{"compound": "bare RuAl(110)", "system": "surface Al atom (bonded to 6 Ru and 2 Al, and to N and Si of the adsorbate; 0.2 Å above the adsorbate-free surface's top heavy atom) beside reacted SiH3(NMe2) (split into C2H7NSi (on Al and Ru) and 2 × H (on Ru)), coverage 1.00 per nm²", "method": "r2SCAN ΔSCF on r2SCAN+rVV10 geometries", "remark": "its lab check passed, but had no case like this; other products may be lower", "aluminum 2p3/2 core-electron binding energy shift (ΔCEBE) from the same level in the substrate [eV]": 0.64, "Al 2p3/2 CLS in the initial-state approximation, relative to the substrate peak [eV]": 0.70, "Al 2p3/2 final-state shift vs. the substrate line [eV]": -0.06}
{"compound": "SrCd2Ge2", "space_group": "I4/mmm", "system": "r2SCAN structure", "method": "GGA-PBEsol", "mean Fermi velocity vF [×10⁵ m/s]": 6.61}
{"compound": "gas-phase reaction Se(iPr)2 → SeH(iPr) + propene", "method": "transition-state theory on r2SCAN-D4//PBE0-D3(BJ)", "remark": "not checked against measurements", "log10 of the high-pressure-limit unimolecular rate constant k∞ in s⁻¹ at 200 °C": -9.3, "log10 of the high-pressure-limit unimolecular rate constant k∞ in s⁻¹ at 300 °C": -5.1, "log10 of the high-pressure-limit unimolecular rate constant k∞ in s⁻¹ at 400 °C": -2.2}
{"compound": "Ti(CH3)Cl(ads) → TiCl(ads) + CH3(ads) on mixed-terminated (N/Ti) TiN(100)", "method": "harmonic transition-state theory on optB88-vdW//rev-vdW-DF2", "remark": "the same calculation in rev-vdW-DF2 missed its lab check on barriers", "log10(kf/s⁻¹) at 200 °C": -3.7, "log10(kf/s⁻¹) at 300 °C": -0.7, "log10(kf/s⁻¹) at 400 °C": 1.4, "log10 of the reverse rate coefficient in s⁻¹ per surface site at 300 °C, for unit coverages of the reacting species": 10.5}
{"compound": "wurtzite GaN alloyed with Ca and Sn at 16.7% and 16.7% of the cation sites, respectively", "system": "σ = 0, monodomain, single SQS configuration, Ga32Ca8Sn8N48", "method": "HSE", "remark": "not checked against measurements", "33 component of the piezoelectric stress tensor e [C/m²]": 1.02, "31 component of the piezoelectric stress tensor e [C/m²]": -0.48, "15 component of the piezoelectric stress tensor e [C/m²]": -0.32, "thin-film piezoelectric stress constant e31,f (clamped) [C/m²]": -0.86}
{"compound": "a-Al2O3 (7.2 OH/nm²)", "system": "MoCl5 adsorbed on a full inhibitor layer of acetic acid (bound by AcOH + OH* → C2H3O2* + H2O; 5.4 per nm²), less one molecule per cell,, 1.11 nm² surface unit cell", "method": "transition-state theory on rev-vdW-DF2//r2SCAN+rVV10", "remark": "not checked against measurements; one patch of a glass that a learned potential made; the reference layer relaxed to a lower form; the slab has a lower form; with estimated vibrations", "Arrhenius activation energy Ea,des for desorption of the intact molecule, T = 400 °C [eV]": 0.93, "base-10 logarithm of the rate constant for desorption of the intact molecule in s⁻¹ at 250 °C": 10.5, "base-10 logarithm of the rate constant for desorption of the intact molecule in s⁻¹ at 400 °C": 12.5}
{"compound": "gas-phase dissociative electron attachment e⁻ + Fe(chd)(CO)2 → Fe(CO)2⁻ + chd", "system": "chd: 1,3-cyclohexadiene", "method": "ωB97M-V//ωB97X-D3(BJ)", "remark": "not checked against measurements; the double hybrid and the other functionals disagree; a ground state's spin is unsure; spin-contaminated", "thermochemical threshold at 0 K [eV]": 0.87}
{"compound": "cyclo[C(CH3)(SiH)CHCHCHCH] adsorbed on Sc/Si-terminated ScSi(010) (axes c < a < b)", "method": "RPBE//rev-vdW-DF2", "remark": "the same calculation in rev-vdW-DF2 missed its lab check; the program warned about an electronic state", "formation energy relative to CH4(g), SiH4(g) and H2(g) [eV]": 7.09}
{"compound": "beta-Ga2O3", "space_group": "C2/m", "system": "copper interstitial defect", "method": "r²SCAN", "Bader charge on Cu for defect charge state q = +3 [e]": 1.39, "Bader charge on Cu for defect charge state q = +2 [e]": 1.06, "Bader charge on Cu for defect charge state q = +1 [e]": 0.62}
{"compound": "amorphous In-Ga-Zn-O (In:Ga:Zn = 1:1:2)", "system": "hydroxyl's O at interstitial H (charge +1)", "method": "HSE06 ΔSCF on r2SCAN geometries", "remark": "a learned potential made the glass; without the cell's charged background, about 0.2 eV higher per unit of positive charge; some sites include a lasting rearrangement of the glass", "average O 1s chemical shift from the mean oxygen binding energy in the defect-free film (23 sites) [eV]": 1.63, "lowest O 1s core-level shift among 23 sites, relative to the mean O 1s binding energy of the defect-free film [eV]": 0.83, "highest O 1s core-level shift among 23 sites, relative to the mean O 1s binding energy of the defect-free film [eV]": 2.35, "mean O 1s binding-energy shift of the 4 sites coordinated by 1 Ga and 1 Zn, referenced to the mean for O in the defect-free film [eV]": 1.83, "mean O 1s binding-energy shift of the 5 sites coordinated by 2 In and 1 Zn, referenced to the mean for O in the defect-free film [eV]": 1.52, "mean O 1s binding-energy shift of the 6 sites coordinated by 1 In and 2 Zn, referenced to the mean for O in the defect-free film [eV]": 1.65}
{"compound": "gas-phase dissociative ionization e⁻ + HfCl4(PMe3) → HfCl4 + PMe3⁺ + 2 e⁻", "method": "ωB97M-V//ωB97X-D3(BJ)", "remark": "not checked against measurements", "thermochemical threshold at 0 K [eV]": 8.84}
{"compound": "Mg-doped wurtzite ZnO with Mg on 66.7% of cation sites", "system": "(0001) growth plane, +2% biaxial strain, one quasi-random Mg32Zn16O48 simulation cell, free of domain walls", "method": "LDA", "remark": "the same calculation in r2SCAN+rVV10 missed its lab check", "d33,eff of a clamped film along the film normal [pm/V]": 25.41}
{"compound": "monoclinic ZrO2", "space_group": "P2_1/c", "system": "nitrogen interstitial defect", "method": "DD-RSH-CAM", "remark": "a lower state may be missing; the guest may have taken a host atom's site; this method missed its lab check", "trap level Et − Ev (3−/1−) [eV]": 4.54, "trap depth Ec − Et (3−/1−) [eV]": 1.75}
{"compound": "Al diffusion along the coincidence interface of Cu(111) with β-Si3N4(0001)", "system": "9:1 surface unit cells, twist angle 0°, in-plane strain in Si3N4 of -0.3% and -0.3%", "method": "GGA-PBEsol", "remark": "the same calculation in r2SCAN missed its lab check; an idealized interface", "Em of the substitutional Al–Cu vacancy pair along [-101] [eV]": 1.09, "Em of the substitutional Al–Cu vacancy pair along [1-21] [eV]": 1.09, "aluminum interstitial or interstitialcy migration barrier in the [-101] direction [eV]": 2.18, "aluminum interstitial or interstitialcy migration barrier in the [1-21] direction [eV]": 2.18}
{"compound": "α-cristobalite SiO2(101) with 4.9 Q³ silanols/nm²", "system": "Si atom (in C3H9NSi; bonded to N and C, and to O of the surface) of the adsorbed product of the step O-SiMe2(NMe2)* + H → O-SiMe(NMe2)* + CH4 (earlier: SiMe2(NMe2)2 binds at O-H and loses NMe2 as HNMe2), 0.61 nm⁻² coverage", "method": "r2SCAN ΔSCF on r2SCAN+rVV10 geometries", "remark": "its lab check passed, but had no case like this; the product may have lower forms", "Si 2p3/2 BE (vs. E_vac of the adsorbate-free surface, one-point calibration to experiment) [eV]": 107.01, "silicon 2p3/2 core-electron binding energy shift (ΔCEBE) from the same level in the substrate [eV]": -1.63, "Si 2p3/2 CLS in the initial-state approximation, relative to the substrate peak [eV]": -1.11, "Si 2p3/2 final-state shift vs. the substrate line [eV]": -0.52}
{"compound": "helium–calcium neutral-atom pair in isolation", "system": "lowest-energy electronic solution found, head-on encounter, energy as ECM", "method": "scalar-relativistic PBE0", "remark": "not checked against measurements", "distance of closest approach r0 at E = 1000 eV [angstrom]": 0.2021, "distance of closest approach r0 at E = 3000 eV [angstrom]": 0.1026}
{"compound": "InGaZnO4", "space_group": "P2/m", "system": "silver incorporated on the gallium sublattice, Ga and Zn ordered in rows, charge -1, spin 1/2, about Cs symmetry, nucleus: Ga with 5 O at 1.90 to 1.97 Å, 3.08 Å from the atom with the most spin", "method": "PBEsol on HSE06 geometries", "remark": "the isotropic part lacks core polarization", "⁶⁹Ga isotropic hyperfine coupling [MHz]": -28.9, "⁶⁹Ga anisotropic hyperfine parameter b (A∥ = a + 2b) [MHz]": 0.57}
{"compound": "FE o-phase ZrO2 (Pca2_1) containing clusters of adjacent substitutional Y atoms (12.5% of cations) and compensating O vacancies (3.12% of O sites)", "system": "shift-across path via Pbcm (O crosses the cation planes), homogeneous reversal, Zr28Y4O62 cell, zero stress", "method": "r2SCAN+rVV10", "remark": "the polar phase is strongly distorted", "volume per cation site at the transition state [Å3]": 34.03, "calculated Eg (at the transition state) [eV]": 3.7}
{"compound": "sodium–iridium neutral-atom pair in isolation", "system": "lowest unrestricted SCF solution located", "method": "scalar-relativistic CCSD(T)", "remark": "unlike r2SCAN's", "net number of unpaired spins at a separation of 0.9 Å": 2}
{"compound": "the reaction cyclo[CCH(O)CH2CH2CCHCH2CH2]* + O* → cyclo[CCH(O)CH2CH2CCHCH2CH]* + OH* on Ru(0001)", "method": "RPBE//rev-vdW-DF2", "remark": "not checked against measurements", "ΔrE for separately adsorbed species [eV]": 0.44}
{"compound": "ordered Hf0.5Zr0.5O2", "space_group": "Pc", "system": "hydrogen interstitial defect adjacent to interstitial oxygen, polar orthorhombic phase, Hf and Zr in alternate (001) planes, charge +1, at a 3-fold site of O, C1 symmetry, local vibrational mode: the 3rd highest of 4, a bend or wag of H across its bond to O", "method": "r²SCAN", "kinetic energy distribution (KED) fraction for the H atom in the defect": 0.90, "fraction of the mode's kinetic energy on one O atom 0.97 Å from the defect H atom": 0.06}
{"compound": "amorphous Si3N4 with 4.3 NH2 and 4.3 NH per nm²", "system": "reaction [C7H5O2]* + MoCl5 → Cl* + [C7H5O2]MoCl4 at a full inhibitor layer of benzoic acid (bound by PhCOOH + NH2* → C7H5O2* + NH3; 4.3 per nm²), less one molecule per cell,, 1.16 nm² cell", "method": "optB88-vdW//r2SCAN+rVV10", "remark": "not checked against measurements; its edge-sharing tetrahedra may be unusually reactive; one patch of a glass that a learned potential made; the slab has a lower form", "transition-state energy relative to the separated reactants [eV]": 1.27, "transition-state energy relative to the adsorbed state [eV]": 2.12, "reaction energy with the products still adsorbed, referenced to the separated reactants [eV]": -0.46, "ΔE_rxn (separated reactants → separated products) [eV]": 0.34}
{"compound": "fluorite-type LaH2", "space_group": "Fm-3m", "method": "PBEsol + Boltzmann transport with electron-phonon scattering", "remark": "the same calculation in r2SCAN missed its lab check", "electron-phonon resistivity ρe-ph at T = 295 K [μΩ cm]": 15.7, "λ_mfp at 295 K, from ρλ/ρe-ph [nm]": 10.7}
{"compound": "an isolated pair of neutral La and Os atoms", "system": "lowest electronic state found, relative to the separate atoms", "method": "scalar-relativistic PBE0", "remark": "not checked against measurements", "pair interaction energy at an interatomic distance of 0.9 Å [eV]": 511.7, "pair interaction energy at an interatomic distance of 1 Å [eV]": 314.1}